First-principles data

Fe₂Rb₄S₅ (P-1) / r²SCAN+rVV10 / Rb 4p PDOS per atom integrated over occupied states: 6.0 / DOS-weighted average of E − E_VBM over occupied Rb 4p states: -10.75 eV / Fe 3d PDOS per atom integrated over occupied states: 6.2 / DOS-weighted average of E − E_VBM over occupied Fe 3d states: -3.68 eV / S 3p PDOS per atom integrated over occupied states: 5.1 / DOS-weighted average of E − E_VBM over occupied S 3p states: -2.06 eV
Al₂CuPtY (I4mm) / r²SCAN / Al 3p PDOS per atom integrated over occupied states: 2.3 / normalized first moment of the occupied Al 3p projected density of states about EF: -3.58 eV
GaAgRb₂F₆ (Fm-3m) / r²SCAN / Rb 4p PDOS per atom integrated over occupied states: 6.0 / DOS-weighted average of E − E_VBM over occupied Rb 4p states: -9.22 eV / Ag 4d PDOS per atom integrated over occupied states: 10 / DOS-weighted average of E − E_VBM over occupied Ag 4d states: -0.83 eV / Ga 4s PDOS per atom integrated over occupied states: 0.4 / DOS-weighted average of E − E_VBM over occupied Ga 4s states: -7.10 eV
ZrCr2CP (Cmcm) / r²SCAN / Zr 4d PDOS per atom integrated over occupied states: 2.9 / Cr 3d PDOS per atom integrated over occupied states: 5.3 / normalized first moment of the occupied Cr 3d projected density of states about EF: -2.62 eV / C 2p PDOS per atom integrated over occupied states: 3.3 / normalized first moment of the occupied C 2p projected density of states about EF: -4.03 eV / P 3p PDOS per atom integrated over occupied states: 3.6
AcMgRbBr₆ (P-31c) / r²SCAN+rVV10 / Rb 4p PDOS per atom integrated over occupied states: 6.0 / DOS-weighted average of E − E_VBM over occupied Rb 4p states: -8.69 eV / Ac 6d PDOS per atom integrated over occupied states: 1.6 / Ac 5f PDOS per atom integrated over occupied states: 0.4 / DOS-weighted average of E − E_VBM over occupied Ac 5f states: -0.71 eV / Br 4p PDOS per atom integrated over occupied states: 5.5
CoZr₄Si (I422) / r²SCAN / Zr 4d PDOS per atom integrated over occupied states: 3.1 / normalized first moment of the occupied Zr 4d projected density of states about EF: -1.53 eV / Co 3d PDOS per atom integrated over occupied states: 7.8 / normalized first moment of the occupied Co 3d projected density of states about EF: -2.17 eV / Si 3p PDOS per atom integrated over occupied states: 3.1 / normalized first moment of the occupied Si 3p projected density of states about EF: -2.84 eV
Nb₂PbRb₂O₇ (Imm2) / r²SCAN / Rb 4p PDOS per atom integrated over occupied states: 6.0 / DOS-weighted average of E − E_VBM over occupied Rb 4p states: -9.42 eV / Pb 6s PDOS per atom integrated over occupied states: 1.8 / DOS-weighted average of E − E_VBM over occupied Pb 6s states: -5.00 eV / Pb 6p PDOS per atom integrated over occupied states: 0.9 / DOS-weighted average of E − E_VBM over occupied Pb 6p states: -2.89 eV
Ba4Pd3Ge (Pmm2) / r²SCAN / Ba 5p PDOS per atom integrated over occupied states: 6.0 / normalized first moment of the occupied Ba 5p projected density of states about EF: -13.93 eV / Pd 4d PDOS per atom integrated over occupied states: 9.6 / normalized first moment of the occupied Pd 4d projected density of states about EF: -2.55 eV / Ge 4s PDOS per atom integrated over occupied states: 1.7 / normalized first moment of the occupied Ge 4s projected density of states about EF: -7.88 eV